Q: What does r²SCAN give for the (010) surface of BaY3Pt4 (Pmn21)?
A: The surface energy per unit area is 0.53 J m⁻².

Task: estimate the r²SCAN+D4 result for Hf2GeTe2 (R-3m).
Answer: B0 40 GPa

Task: estimate the LDA result for a (1 0 0) slab of Zr4IrPt3Au4 (Amm2).
Answer: surface energy per unit area 1.63 J m⁻²

Task: estimate the r²SCAN result for Y2RhIrW2O12 (Pc).
Answer: total magnetic moment per atom 0.00 μ_B/atom

Task: estimate the r²SCAN+rVV10 result for BiIn3S6 (C2/m).
Answer: theoretical density 5.19 g/cm^3, energy above the convex hull of competing phases 38 meV per atom and cohesive energy 3.55 eV per atom

Q: What does a learned potential, on slabs that it relaxed and DFT didn't give for KHf3Ti6Sn2Bi3 (C2/m)?
A: The average surface energy of the equilibrium crystal shape from slabs relaxed with a machine-learned potential rather than DFT is 0.44 J m⁻², the area fraction of the dominant facet family in the Wulff shape (MLIP-relaxed slabs, no DFT relaxation) is 77 %, the Wulff shape flatness (MLIP-relaxed slabs, no DFT relaxation) is 5.84, the equilibrium morphology elongation (slabs optimised with an ML potential, not with DFT) is 1.04 and the ECS sphericity from MLFF-relaxed slabs without DFT relaxation is 0.56.

Task: estimate the LDA result for Cu13Ta6Nb6O36 (C2/m) (compare: mixture).
Answer: V_LDA 13.21 A^3/atom, E_form calculated within the LDA -2.198 eV per atom and LDA max. site moment 0.03 Bohr magnetons

Task: estimate the r²SCAN result for a (1 0 0) slab of CsScAl4CTe2Se4 (I-4m2).
Answer: surface energy per unit area 0.43 J m⁻²